- amorphous ZrO2, reaction Zr-O + NH3 → Zr-NH2 + H-O of one molecule with one Zr-O bond, at one 2.02 Å bond picked for a low transition state, with the attacked Zr bonded to 6 O, and the leaving O to 3 Zr at angles of 130° and 132° to the bond: transition-state theory on r²SCAN+rVV10 (remark: not checked against measurements; a learned potential made the glass; other bonds change too; may be several orders of magnitude too high; the search is unsure in glasses with a metal; the attacked bond doesn't fully break; no tunnelling or back reaction) log10 of the rate per bond in s⁻¹ (in equilibrium with the gas at 1 bar, 25 °C) -4.0
- phosphosilicate glass with one P to eight Si (modelled as Si32P4O74), reaction P=O + NH3 → P(NH2)-OH of one molecule with one P=O bond, at one 1.45 Å bond picked for a low transition state, with the attacked P bonded to 4 O, and the double bond's O to 1 P: transition-state theory on r²SCAN+rVV10 (remark: not checked against measurements; the glass is a bond-switching model; other bonds change too; may be several orders of magnitude too high; no tunnelling or back reaction) log10 of the rate per bond in s⁻¹ (in equilibrium with the gas at 1 bar, 25 °C) -13.6
- amorphous phase of Al2SiO5, reaction Si-O + NH3 → Si-NH2 + H-O of one molecule with one Si-O bond, at one 1.61 Å bond picked for a low transition state, with the attacked Si bonded to 4 O, and the leaving O to 1 Si and 1 Al at an angle of 122° to the bond: transition-state theory on r²SCAN+rVV10 (remark: not checked against measurements; a learned potential made the glass; other bonds change too; may be several orders of magnitude too high; the search is unsure in glasses with a metal; rough, as the saddle's unstable mode wasn't resolved; the attacked bond doesn't fully break; no tunnelling or back reaction) log10 of the rate per bond in s⁻¹ (in equilibrium with the gas at 1 bar, 25 °C) -7.4
- amorphous SiO2 with one OH group to six Si (modelled as Si36O75H6), reaction Si-OH + H2O → Si-OH + H2O of one molecule with one Si-OH bond, at one 1.6 Å bond picked as typical, with the attacked Si bonded to 4 O, and the leaving O to 1 H and 1 Si at an angle of 126° to the bond: transition-state theory on r²SCAN+rVV10 (remark: not checked against measurements; the glass is a bond-switching model; other bonds change too; may be several orders of magnitude too high; no tunnelling or back reaction) log10 of the rate per bond in s⁻¹ (in equilibrium with the gas at 1 bar, 25 °C) -9.0
- amorphous silicon nitride with 20 at.% incorporated H (SiN:H, simulated as Si44N62H26), reaction Si-N + H2S → Si-SH + H-N of one molecule with one Si-N bond, at one 1.79 Å bond picked for a low transition state, for a low product and as typical, with the attacked Si bonded to 1 H and 3 N, and the leaving N to 1 H and 2 Si at angles of 109° and 136° to the bond: transition-state theory on r²SCAN+rVV10 (remark: not checked against measurements; the glass is a bond-switching model; includes a lasting rearrangement of the glass; no tunnelling or back reaction) log10 of the rate per bond in s⁻¹ (in equilibrium with the gas at 1 bar, 400 °C) 3.4, log10 of the rate per bond in s⁻¹ (in equilibrium with the gas at 1 bar, 900 °C) 4.1
- amorphous phase of Zn2SiO4, reaction Zn-O + H2O → Zn-OH + H-O of one molecule with one Zn-O bond, at one 1.93 Å bond picked for a low transition state, with the attacked Zn bonded to 4 O, and the leaving O to 1 Si and 2 Zn at angles of 107° and 117° to the bond: transition-state theory on r²SCAN+rVV10 (remark: not checked against measurements; a learned potential made the glass; other bonds change too; may be several orders of magnitude too high; the search is unsure in glasses with a metal; rough, as the saddle's unstable mode wasn't resolved; the attacked bond doesn't fully break; no tunnelling or back reaction) log10 of the rate per bond in s⁻¹ (in equilibrium with the gas at 1 bar, 25 °C) 8.8
- amorphous Si3N4, reaction Si-N + H2S → Si-SH + H-N of one molecule with one Si-N bond, at one 1.82 Å bond picked for a low transition state, with the attacked Si bonded to 4 N, and the leaving N to 3 Si at angles of 90° and 134° to the bond: transition-state theory on r²SCAN+rVV10 (remark: not checked against measurements; a learned potential made the glass; other bonds change too; the highest of 2 saddles; no tunnelling or back reaction) log10 of the rate per bond in s⁻¹ (in equilibrium with the gas at 1 bar, 400 °C) -21.1, log10 of the rate per bond in s⁻¹ (in equilibrium with the gas at 1 bar, 900 °C) -10.1
- SiBCN glass (H atomic fraction 8%, model stoichiometry Si28B24N54C8H10), reaction Si-C + H2O → Si-OH + H-C of one molecule with one Si-C bond, at one 1.82 Å bond picked for a low transition state, with the attacked Si bonded to 3 N and 1 C, and the leaving C to 1 B and 2 Si at angles of 106° and 133° to the bond: transition-state theory on r²SCAN+rVV10 (remark: not checked against measurements; the glass is a bond-switching model; other bonds change too; this glass's gap and easiest reactions may be those of defects; the attacked bond doesn't fully break; counted from a lower form of the glass; no tunnelling or back reaction) log10 of the rate per bond in s⁻¹ (in equilibrium with the gas at 1 bar, 400 °C) 5.3, log10 of the rate per bond in s⁻¹ (in equilibrium with the gas at 1 bar, 900 °C) 5.5
- amorphous phase of Ta2O5, reaction Ta-O + NH3 → Ta-NH2 + H-O of one molecule with one Ta-O bond, at one 2.07 Å bond picked as typical, with the attacked Ta bonded to 6 O, and the leaving O to 3 Ta at angles of 106° and 106° to the bond: transition-state theory on r²SCAN+rVV10 (remark: not checked against measurements; a learned potential made the glass; other bonds change too; may be several orders of magnitude too high; the search is unsure in glasses with a metal; rough, as the saddle's unstable mode wasn't resolved; the attacked bond doesn't fully break; a higher saddle may lie on the way; no tunnelling or back reaction) log10 of the rate per bond in s⁻¹ (in equilibrium with the gas at 1 bar, 25 °C) -25.1
- amorphous Si4O5N2, reaction Si-N + NH3 → Si-NH2 + H-N of one molecule with one Si-N bond, at one 1.71 Å bond picked as typical, with the attacked Si bonded to 1 O and 3 N, and the leaving N to 3 Si at angles of 113° and 119° to the bond: transition-state theory on r²SCAN+rVV10 (remark: not checked against measurements; a learned potential made the glass; other bonds change too; the attacked bond doesn't fully break; no tunnelling or back reaction) log10 of the rate per bond in s⁻¹ (in equilibrium with the gas at 1 bar, 400 °C) -10.3, log10 of the rate per bond in s⁻¹ (in equilibrium with the gas at 1 bar, 900 °C) -3.7
- hydrogenated amorphous silicon carbonitride (SiCN:H) with 39% H (modelled as Si36N22C28H54), reaction Si-N + HBr → Si-Br + H-N of one molecule with one Si-N bond, at one 1.77 Å bond picked as typical, with the attacked Si bonded to 3 N and 1 C, and the leaving N to 3 Si at angles of 118° and 122° to the bond: transition-state theory on r²SCAN+rVV10 (remark: not checked against measurements; the glass is a bond-switching model; may be several orders of magnitude too high; the highest of 2 saddles; rough, as the saddle's unstable mode wasn't resolved; no tunnelling or back reaction) log10 of the rate per bond in s⁻¹ (in equilibrium with the gas at 1 bar, 25 °C) -1.7
- amorphous phase of Sc2O3, reaction Sc-O + H2O → Sc-OH + H-O of one molecule with one Sc-O bond, at one 2.31 Å bond picked as typical, with the attacked Sc bonded to 7 O, and the leaving O to 4 Sc at angles of 90°, 100° and 132° to the bond: transition-state theory on r²SCAN+rVV10 (remark: not checked against measurements; a learned potential made the glass; other bonds change too; may be several orders of magnitude too high; the search is unsure in glasses with a metal; rough, as the saddle's unstable mode wasn't resolved; a higher saddle may lie on the way; no tunnelling or back reaction) log10 of the rate per bond in s⁻¹ (in equilibrium with the gas at 1 bar, 25 °C) -23.7
- amorphous phase of ZrSiO4, reaction Zr-O + H2O → Zr-OH + H-O of one molecule with one Zr-O bond, at one 2.02 Å bond picked for a low product, with the attacked Zr bonded to 6 O, and the leaving O to 3 Zr at angles of 92° and 159° to the bond: transition-state theory on r²SCAN+rVV10 (remark: not checked against measurements; a learned potential made the glass; other bonds change too; may be several orders of magnitude too high; the search is unsure in glasses with a metal; rough, as the saddle's unstable mode wasn't resolved; the attacked bond doesn't fully break; a higher saddle may lie on the way; no tunnelling or back reaction) log10 of the rate per bond in s⁻¹ (in equilibrium with the gas at 1 bar, 25 °C) -18.4
- amorphous phase of Na2Si2O5, reaction Si-O + H2O → Si-OH + H-O of one molecule with one Si-O bond, at one 1.57 Å bond picked for a low transition state, with the attacked Si bonded to 4 O, and the leaving O to 1 Si and 3 Na at angles of 119°, 119° and 120° to the bond: transition-state theory on r²SCAN+rVV10 (remark: not checked against measurements; a learned potential made the glass; other bonds change too; the search is unsure in glasses with a metal; the attacked bond doesn't fully break; no tunnelling or back reaction) log10 of the rate per bond in s⁻¹ (in equilibrium with the gas at 1 bar, 400 °C) 4.0, log10 of the rate per bond in s⁻¹ (in equilibrium with the gas at 1 bar, 900 °C) 4.7
- borophosphosilicate glass with three B and two P to 14 Si (modelled as Si28B6P4O75), reaction P-O + H2O → P-OH + H-O of one molecule with one P-O bond, at one 1.56 Å bond picked as typical, with the attacked P bonded to 4 O, and the leaving O to 1 P and 1 Si at an angle of 147° to the bond: transition-state theory on r²SCAN+rVV10 (remark: not checked against measurements; the glass is a bond-switching model; other bonds change too; may be several orders of magnitude too high; the highest of 2 saddles; the H passes by way of another atom; a higher saddle may lie on the way; no tunnelling or back reaction) log10 of the rate per bond in s⁻¹ (in equilibrium with the gas at 1 bar, 25 °C) -15.1
- hydrogen-free silicon oxycarbide glass with 9 atomic percent carbon (simulated as Si42C10O64), reaction Si-C + NH3 → Si-NH2 + H-C of one molecule with one Si-C bond, at one 1.97 Å bond picked as typical, with the attacked Si bonded to 3 O and 1 C, and the leaving C to 4 Si at angles of 100°, 110° and 111° to the bond: transition-state theory on r²SCAN+rVV10 (remark: not checked against measurements; the glass is a bond-switching model; other bonds change too; may be several orders of magnitude too high; rough, as the saddle's unstable mode wasn't resolved; no tunnelling or back reaction) log10 of the rate per bond in s⁻¹ (in equilibrium with the gas at 1 bar, 25 °C) -55.0
- amorphous HfSiO4, reaction Si-O + H2O → Si-OH + H-O of one molecule with one Si-O bond, at one 1.68 Å bond picked for a low product, with the attacked Si bonded to 4 O, and the leaving O to 2 Si at an angle of 130° to the bond: transition-state theory on r²SCAN+rVV10 (remark: not checked against measurements; a learned potential made the glass; other bonds change too; the search is unsure in glasses with a metal; no tunnelling or back reaction) log10 of the rate per bond in s⁻¹ (in equilibrium with the gas at 1 bar, 400 °C) -10.3, log10 of the rate per bond in s⁻¹ (in equilibrium with the gas at 1 bar, 900 °C) -3.2
- amorphous Si2N2O, reaction Si-N + H2O → Si-OH + H-N of one molecule with one Si-N bond, at one 1.75 Å bond picked as typical, with the attacked Si bonded to 4 N, and the leaving N to 3 Si at angles of 90° and 151° to the bond: transition-state theory on r²SCAN+rVV10 (remark: not checked against measurements; a learned potential made the glass; other bonds change too; may be several orders of magnitude too high; no tunnelling or back reaction) log10 of the rate per bond in s⁻¹ (in equilibrium with the gas at 1 bar, 25 °C) -36.5
- amorphous phase of Y2Si2O7, reaction Si-O + H2O → Si-OH + H-O of one molecule with one Si-O bond, at one 1.57 Å bond picked for a low transition state, with the attacked Si bonded to 4 O, and the leaving O to 1 Si and 1 Y at an angle of 139° to the bond: transition-state theory on r²SCAN+rVV10 (remark: not checked against measurements; a learned potential made the glass; other bonds change too; the search is unsure in glasses with a metal; the highest of 2 saddles; rough, as the saddle's unstable mode wasn't resolved; the attacked bond doesn't fully break; includes a lasting rearrangement of the glass; a higher saddle may lie on the way; no tunnelling or back reaction) log10 of the rate per bond in s⁻¹ (in equilibrium with the gas at 1 bar, 400 °C) 4.2, log10 of the rate per bond in s⁻¹ (in equilibrium with the gas at 1 bar, 900 °C) 4.5
- amorphous phase of HfAl2O5, reaction Al-O + NH3 → Al-NH2 + H-O of one molecule with one Al-O bond, at one 1.8 Å bond picked for a low transition state, with the attacked Al bonded to 4 O, and the leaving O to 3 Al at angles of 120° and 131° to the bond: transition-state theory on r²SCAN+rVV10 (remark: not checked against measurements; a learned potential made the glass; other bonds change too; may be several orders of magnitude too high; the search is unsure in glasses with a metal; includes a lasting rearrangement of the glass; no tunnelling or back reaction) log10 of the rate per bond in s⁻¹ (in equilibrium with the gas at 1 bar, 25 °C) -5.1
- densified vitreous SiO2, reaction Si-O + H2O → Si-OH + H-O of one molecule with one Si-O bond, at one 1.62 Å bond picked as typical, with the attacked Si bonded to 4 O, and the leaving O to 2 Si at an angle of 137° to the bond: transition-state theory on r²SCAN+rVV10 (remark: not checked against measurements; the glass is a bond-switching model; other bonds change too; may be several orders of magnitude too high; rough, as the saddle's unstable mode wasn't resolved; the attacked bond doesn't fully break; no tunnelling or back reaction) log10 of the rate per bond in s⁻¹ (in equilibrium with the gas at 1 bar, 25 °C) -22.7
- Si52N56H16 supercell representing Si-rich amorphous SiN:H with 13 at% H, reaction Si-N + NH3 → Si-NH2 + H-N of one molecule with one Si-N bond, at one 1.71 Å bond picked as typical, with the attacked Si bonded to 1 H and 3 N, and the leaving N to 3 Si at angles of 115° and 118° to the bond: transition-state theory on r²SCAN+rVV10 (remark: not checked against measurements; the glass is a bond-switching model; other bonds change too; the attacked bond doesn't fully break; includes a lasting rearrangement of the glass; no tunnelling or back reaction) log10 of the rate per bond in s⁻¹ (in equilibrium with the gas at 1 bar, 400 °C) -18.5, log10 of the rate per bond in s⁻¹ (in equilibrium with the gas at 1 bar, 900 °C) -8.5
- glassy SiO_x at x = 1.5 (Si44O66 structural model), reaction Si-Si + NH3 → Si-NH2 + H-Si of one molecule with one Si-Si bond, at one 2.33 Å bond picked as typical, with the attacked Si bonded to 3 O and 1 Si, and the leaving Si to 1 O and 3 Si at angles of 104°, 108° and 114° to the bond: transition-state theory on r²SCAN+rVV10 (remark: not checked against measurements; the glass is a bond-switching model; other bonds change too; may be several orders of magnitude too high; the highest of 2 saddles; no tunnelling or back reaction) log10 of the rate per bond in s⁻¹ (in equilibrium with the gas at 1 bar, 25 °C) -35.2
- amorphous phase of MgAl2O4, reaction Al-O + H2O → Al-OH + H-O of one molecule with one Al-O bond, at one 1.84 Å bond picked for a low transition state, with the attacked Al bonded to 5 O, and the leaving O to 2 Al and 1 Mg at angles of 94° and 141° to the bond: transition-state theory on r²SCAN+rVV10 (remark: not checked against measurements; a learned potential made the glass; other bonds change too; may be several orders of magnitude too high; the search is unsure in glasses with a metal; leaves out any barrier to the bond's final parting; no tunnelling or back reaction) log10 of the rate per bond in s⁻¹ (in equilibrium with the gas at 1 bar, 25 °C) 5.5
- amorphous phase of TiO2, reaction Ti-O + HF → Ti-F + H-O of one molecule with one Ti-O bond, at one 1.78 Å bond picked for a low transition state, with the attacked Ti bonded to 5 O, and the leaving O to 2 Ti at an angle of 131° to the bond: transition-state theory on r²SCAN+rVV10 (remark: not checked against measurements; a learned potential made the glass; other bonds change too; may be several orders of magnitude too high; the search is unsure in glasses with a metal; the attacked bond doesn't fully break; the energy may include a settling of the glass; no tunnelling or back reaction) log10 of the rate per bond in s⁻¹ (in equilibrium with the gas at 1 bar, 25 °C) 9.6
- amorphous phase of Nb2O5, reaction Nb-O + H2O → Nb-OH + H-O of one molecule with one Nb-O bond, at one 2.05 Å bond picked as typical, with the attacked Nb bonded to 7 O, and the leaving O to 2 Nb at an angle of 110° to the bond: transition-state theory on r²SCAN+rVV10 (remark: not checked against measurements; a learned potential made the glass; other bonds change too; the search is unsure in glasses with a metal; the attacked bond doesn't fully break; no tunnelling or back reaction) log10 of the rate per bond in s⁻¹ (in equilibrium with the gas at 1 bar, 400 °C) 0.0, log10 of the rate per bond in s⁻¹ (in equilibrium with the gas at 1 bar, 900 °C) 2.0
- amorphous phase of GeO2, reaction Ge-O + H2O → Ge-OH + H-O of one molecule with one Ge-O bond, at one 1.76 Å bond picked as typical, with the attacked Ge bonded to 4 O, and the leaving O to 2 Ge at an angle of 126° to the bond: transition-state theory on r²SCAN+rVV10 (remark: not checked against measurements; a learned potential made the glass; other bonds change too; may be several orders of magnitude too high; the highest of 2 saddles; no tunnelling or back reaction) log10 of the rate per bond in s⁻¹ (in equilibrium with the gas at 1 bar, 25 °C) -9.9
- hydrogenated amorphous silicon (a-Si:H) containing 10% hydrogen (H12Si108 supercell), reaction Si-H + H2 → Si-H + H2 of one molecule with one Si-H bond, at one 1.49 Å bond picked as typical, with the attacked Si bonded to 1 H and 3 Si, and the leaving H to 1 Si: transition-state theory on r²SCAN+rVV10 (remark: not checked against measurements; a learned potential made the glass; other bonds change too; some cells of the glass have a lower form; no tunnelling or back reaction) log10 of the rate per bond in s⁻¹ (in equilibrium with the gas at 1 bar, 400 °C) -11.8, log10 of the rate per bond in s⁻¹ (in equilibrium with the gas at 1 bar, 900 °C) -3.8
- amorphous phase of Al3O3N, reaction Al-N + H2O → Al-OH + H-N of one molecule with one Al-N bond, at one 1.82 Å bond picked as typical, with the attacked Al bonded to 2 O and 2 N, and the leaving N to 4 Al at angles of 106°, 115° and 127° to the bond: transition-state theory on r²SCAN+rVV10 (remark: not checked against measurements; a learned potential made the glass; other bonds change too; may be several orders of magnitude too high; the search is unsure in glasses with a metal; the attacked bond doesn't fully break; no tunnelling or back reaction) log10 of the rate per bond in s⁻¹ (in equilibrium with the gas at 1 bar, 25 °C) -25.7
- amorphous Ga2O3, reaction Ga-O + H2O → Ga-OH + H-O of one molecule with one Ga-O bond, at one 1.84 Å bond picked as typical, with the attacked Ga bonded to 5 O, and the leaving O to 3 Ga at angles of 99° and 129° to the bond: transition-state theory on r²SCAN+rVV10 (remark: not checked against measurements; a learned potential made the glass; other bonds change too; the search is unsure in glasses with a metal; the attacked bond doesn't fully break; no tunnelling or back reaction) log10 of the rate per bond in s⁻¹ (in equilibrium with the gas at 1 bar, 400 °C) -2.5, log10 of the rate per bond in s⁻¹ (in equilibrium with the gas at 1 bar, 900 °C) 0.8
- amorphous InGaZnO4, reaction In-O + H2O → In-OH + H-O of one molecule with one In-O bond, at one 2.13 Å bond picked for a low transition state, with the attacked In bonded to 5 O, and the leaving O to 1 Ga and 2 In at angles of 94° and 120° to the bond: transition-state theory on r²SCAN+rVV10 (remark: not checked against measurements; a learned potential made the glass; other bonds change too; may be several orders of magnitude too high; the search is unsure in glasses with a metal; the attacked bond doesn't fully break; no tunnelling or back reaction) log10 of the rate per bond in s⁻¹ (in equilibrium with the gas at 1 bar, 25 °C) 1.0
- SiOCN glass (H atomic fraction 11%, model stoichiometry Si40O40N18C10H14), reaction Si-N + NH3 → Si-NH2 + H-N of one molecule with one Si-N bond, at one 1.77 Å bond picked as typical, with the attacked Si bonded to 1 O, 2 N and 1 C, and the leaving N to 3 Si at angles of 107° and 122° to the bond: transition-state theory on r²SCAN+rVV10 (remark: not checked against measurements; the glass is a bond-switching model; other bonds change too; may be several orders of magnitude too high; leaves out any barrier to the bond's final parting; no tunnelling or back reaction) log10 of the rate per bond in s⁻¹ (in equilibrium with the gas at 1 bar, 25 °C) -55.4